DFT results

crystal & symmetry & system & theory & result \\
\hline
LaYRu$_{6}$Si$_{4}$ & Pmmm & -3% biaxial strain in the (010) plane, other dimensions held & PET-OMat-S (machine-learned potential) & energy relative to the unstrained structure 40.33 meV per atom; average in-plane normal stress (+ tensile, − compressive) -14.12 GPa \\
SnGe3 & P-3m1 & -0.8% biaxial strain in the (0001) plane & RPBE & energy relative to the unstrained structure 1.426 meV per atom; average in-plane normal stress (+ tensile, − compressive) -0.973 GPa \\
KO3Cl & Pnma & +2.25% shear strain between [001] and [100] & SevenNet-0 (machine-learned potential) & energy relative to the unstrained structure 0.191 meV per atom; shearing stress (τ) 0.145 GPa \\
B1 potassium fluoride & - & +1% uniaxial strain along [001] & PBE+D3(BJ) & energy relative to the unstrained structure 0.373 meV per atom; uniaxial stress (tension positive) 0.616 GPa \\
ordered Sn$_{0.3}$Ge$_{0.4}$Si$_{0.3}$ & Cm & -0.8% biaxial strain in the (100) plane & GFN1-xTB (tight binding) & energy relative to the unstrained structure 1.196 meV per atom; average in-plane normal stress (+ tensile, − compressive) -0.929 GPa \\
titania (anatase) & - & +2.4% biaxial strain in the (001) plane, other dimensions held & DFT (PBE) & energy relative to the unstrained structure 17.34 meV per atom; average in-plane normal stress (+ tensile, − compressive) 9.675 GPa \\
zinc blende mercuric selenide & - & +1.5% biaxial strain in the (001) plane, other dimensions held & Stillinger-Weber (force field) & energy relative to the unstrained structure 4.344 meV per atom; average in-plane normal stress (+ tensile, − compressive) 1.604 GPa \\
ordered Ga$_{0.25}$Al$_{0.75}$As & Amm2 & -1.5% uniaxial strain along [100] & CHGNet 0.3.0 (machine-learned potential) & energy relative to the unstrained structure 0.396 meV per atom; uniaxial stress (tension positive) -0.435 GPa \\